Calculated properties

Calculations on C6O2N4F6 in P21/c, monoclinic with r2SCAN+rVV10 yield a ρ_calc of 2.19 g cm⁻³, a signed distance to the hull of all other phases (positive above) of 340 meV atom⁻¹ and a cohesive energy E_c of 5.00 eV/atom.
With r2SCAN+U, we obtain for FeCuAg2O4 in P2/m, monoclinic a ρ_calc of 6.85 g cm⁻³ and a signed distance to the hull of all other phases (positive above) of 20 meV atom⁻¹.
Calculations on NaCl-type DySe with r²SCAN yield a ρ_calc of 8.52 g cm⁻³, a signed distance to the hull of all other phases (positive above) of -31 meV atom⁻¹ and a density of states at the Fermi energy of 0.47 per eV per atom.
Calculations on WCu2Se4 in I-42m, tetragonal with r2SCAN+rVV10 yield a ρ_calc of 6.32 g cm⁻³, a signed distance to the hull of all other phases (positive above) of 2 meV atom⁻¹ and a cohesive energy E_c of 4.28 eV/atom.
Calculations on Mg7SiN6 in Ibam, orthorhombic with r²SCAN yield a ρ_calc of 2.96 g cm⁻³, a signed distance to the hull of all other phases (positive above) of 83 meV atom⁻¹ and a cohesive energy E_c of 4.21 eV/atom.
Calculations on Zn2TeS in I-42d with r²SCAN yield a ρ_calc of 5.09 g cm⁻³, a signed distance to the hull of all other phases (positive above) of 39 meV atom⁻¹ and a cohesive energy E_c of 2.78 eV/atom.
With r2SCAN+rVV10, we obtain for Bi5Rh3Ca2 in Cmc21, orthorhombic a ρ_calc of 10.11 g cm⁻³, a signed distance to the hull of all other phases (positive above) of 48 meV atom⁻¹, a cohesive energy E_c of 3.91 eV/atom and a density of states at the Fermi energy of 0.66 per eV per atom.
Calculations on La3ZnSn2 in Cmcm with r2SCAN+rVV10 yield a ρ_calc of 6.51 g cm⁻³, a signed distance to the hull of all other phases (positive above) of 65 meV atom⁻¹, a cohesive energy E_c of 4.30 eV/atom and a density of states at the Fermi energy of 0.54 per eV per atom.
With r²SCAN, we obtain for CaAlSiO4F in C2/c a ρ_calc of 3.44 g cm⁻³, a signed distance to the hull of all other phases (positive above) of -1 meV atom⁻¹ and a cohesive energy E_c of 6.26 eV/atom.
With HSE, we obtain for Ti4Ca3SrO12 in Pm, monoclinic a ρ_calc of 4.34 g cm⁻³ and a signed distance to the hull of all other phases (positive above) of 10 meV atom⁻¹.
Calculations on Ca2AgTaO6 in P21/m with r²SCAN yield a ρ_calc of 5.99 g cm⁻³, a signed distance to the hull of all other phases (positive above) of 62 meV atom⁻¹ and a cohesive energy E_c of 5.68 eV/atom.
With r²SCAN, we obtain for Zr3B4 in Immm, orthorhombic a ρ_calc of 6.20 g cm⁻³, a signed distance to the hull of all other phases (positive above) of 37 meV atom⁻¹ and a density of states at the Fermi energy of 0.41 per eV per atom.
Calculations on V2Mg3O8 in Cmce, orthorhombic with r²SCAN yield a ρ_calc of 3.53 g cm⁻³, a signed distance to the hull of all other phases (positive above) of -27 meV atom⁻¹ and a cohesive energy E_c of 5.69 eV/atom. In experiments on it, the density is 3.473 g/cm³ (orthorhombic, calculated from X-ray cell).
With r²SCAN, we obtain for Ta2CN in P4/mmm, tetragonal a ρ_calc of 14.83 g cm⁻³, a signed distance to the hull of all other phases (positive above) of 178 meV atom⁻¹, a cohesive energy E_c of 7.92 eV/atom and a density of states at the Fermi energy of 0.36 per eV per atom.
Calculations on layered perovskite Sr2RuO4 in I4/mmm with r²SCAN yield a ρ_calc of 5.89 g cm⁻³, a signed distance to the hull of all other phases (positive above) of -15 meV atom⁻¹ and a density of states at the Fermi energy of 0.22 per eV per atom. Experiment gives it a density of 5.911 g/cm³ (K2NiF4 type).
Calculations on YCoGa2 in Cmcm with r²SCAN yield a ρ_calc of 6.92 g cm⁻³, a signed distance to the hull of all other phases (positive above) of 77 meV atom⁻¹ and a density of states at the Fermi energy of 0.56 per eV per atom.
Calculations on In5Tl3Se8 in P422, tetragonal with r2SCAN+rVV10 yield a ρ_calc of 6.81 g cm⁻³, a signed distance to the hull of all other phases (positive above) of 25 meV atom⁻¹ and a cohesive energy E_c of 3.26 eV/atom.
With r²SCAN, we obtain for Rb3Se2S in P-62m, hexagonal a ρ_calc of 3.27 g cm⁻³, a signed distance to the hull of all other phases (positive above) of -1 meV atom⁻¹ and a cohesive energy E_c of 2.81 eV/atom.
Calculations on Hg2CsCl5 in P21/m, monoclinic with r2SCAN+rVV10 yield a ρ_calc of 5.09 g cm⁻³, a signed distance to the hull of all other phases (positive above) of 0 meV atom⁻¹ and a cohesive energy E_c of 2.36 eV/atom.
With r²SCAN, we obtain for Ga3Cu5Sc2 in Cmc21, orthorhombic a ρ_calc of 7.03 g cm⁻³, a signed distance to the hull of all other phases (positive above) of 46 meV atom⁻¹, a cohesive energy E_c of 3.94 eV/atom and a density of states at the Fermi energy of 0.26 per eV per atom.
With r2SCAN+rVV10, we obtain for SrZnSe2 in P-4m2 a ρ_calc of 4.23 g cm⁻³, a signed distance to the hull of all other phases (positive above) of 327 meV atom⁻¹ and a cohesive energy E_c of 3.54 eV/atom.
With r²SCAN, we obtain for SnZrSe4 in P-3m1, trigonal a ρ_calc of 5.33 g cm⁻³ and a cohesive energy E_c of 4.18 eV/atom.
With GGA-PBEsol, we obtain for Bi2La4Te in I4/mmm, tetragonal a ρ_calc of 7.81 g cm⁻³, a signed distance to the hull of all other phases (positive above) of 13 meV atom⁻¹ and a density of states at the Fermi energy of 0.79 per eV per atom.
With r²SCAN, we obtain for Ti2K2O5 in C2/m, monoclinic a ρ_calc of 3.01 g cm⁻³, a signed distance to the hull of all other phases (positive above) of 0 meV atom⁻¹ and a cohesive energy E_c of 5.72 eV/atom.
Calculations on SnIn3Pd in C2221, orthorhombic (non-spin-polarized) with r2SCAN+rVV10 yield a ρ_calc of 7.84 g cm⁻³, a cohesive energy E_c of 3.42 eV/atom and a density of states at the Fermi energy of 0.327 per eV per atom.
With r²SCAN, we obtain for Ga3Co8Fe4Ge in Pm-3m, cubic a ρ_calc of 8.87 g cm⁻³, a signed distance to the hull of all other phases (positive above) of -2 meV atom⁻¹, a cohesive energy E_c of 4.56 eV/atom and a density of states at the Fermi energy of 0.24 per eV per atom.
Calculations on ThSi2-type BaGe2 with r²SCAN yield a ρ_calc of 5.55 g cm⁻³, a signed distance to the hull of all other phases (positive above) of 49 meV atom⁻¹, a cohesive energy E_c of 3.85 eV/atom and a density of states at the Fermi energy of 0.37 per eV per atom. Measurements on it find a density of 5.6 g/cm³ (alpha-ThSi2 type, high-pressure phase, measured density).
With r2SCAN+rVV10, we obtain for NaAlPH in P3m1 a ρ_calc of 1.97 g cm⁻³, a signed distance to the hull of all other phases (positive above) of 20 meV atom⁻¹ and a cohesive energy E_c of 3.25 eV/atom.
Calculations on Mg2CaSr3Ba2Si4O16 in P3m1, trigonal with r²SCAN yield a ρ_calc of 4.56 g cm⁻³, a signed distance to the hull of all other phases (positive above) of 7 meV atom⁻¹ and a cohesive energy E_c of 6.09 eV/atom.
Calculations on La2ScSi2 in P4/mbm with r2SCAN+rVV10 yield a ρ_calc of 4.96 g cm⁻³, a signed distance to the hull of all other phases (positive above) of 9 meV atom⁻¹, a cohesive energy E_c of 5.22 eV/atom and a density of states at the Fermi energy of 0.60 per eV per atom.
With r²SCAN, we obtain for Sc6Se5 in R3m, rhombohedral a ρ_calc of 4.70 g cm⁻³, a signed distance to the hull of all other phases (positive above) of 57 meV atom⁻¹, a cohesive energy E_c of 4.96 eV/atom and a density of states at the Fermi energy of 0.68 per eV per atom.
Calculations on AuPdSr in Imma, orthorhombic with r²SCAN yield a ρ_calc of 10.12 g cm⁻³, a cohesive energy E_c of 3.81 eV/atom and a density of states at the Fermi energy of 0.236 per eV per atom.